Simulation summary

Q: What does HSE06 hybrid DFT give for Rb2CeTe3O12 in R-3m?
A: The calculated min. direct gap is 3.42 eV and the bandgap calculated with spin–orbit coupling (SOC) is 3.40 eV.